[HSE06] hexagonal gallium mononitride, F_N-Va_Ga pair, charge +1, spin 1, about Cs symmetry, nucleus: Ga with 4 N at 1.88 to 1.99 Å, 3.29 Å from the atom with the most spin, mean of 2 alike (remark: the ground state is unsure): e²qQ/h for ⁶⁹Ga = -22.8 MHz, EFG asymmetry (Vxx − Vyy)/Vzz = 0.16, spin density integrated over the atom's Voronoi cell = -0.002 electrons, PAW-sphere s spin population of the atom = -0.001 electrons, l = 1 component of the spin population in the atom's PAW sphere = -0.001 electrons, atomic d spin population ρd (PAW sphere) = 0.001 electrons
[PBEsol on HSE06 geometries] monoclinic gallia, Cu_Ga, charge 0, spin 1, on the Ga site with 6 O at a mean 2.00 Å, about Cs symmetry, nucleus: Ga with 6 O at 1.94 to 2.08 Å, 3.07 Å from the atom with the most spin, mean of 2 alike: e²qQ/h for ⁶⁹Ga = 10.5 MHz, spin density integrated over the atom's Voronoi cell = -0.001 electrons